Simulation summary

HgLi2Se4Si (space group I-42m) / HSE06 / total magnetic moment per atom 0.0 μB per atom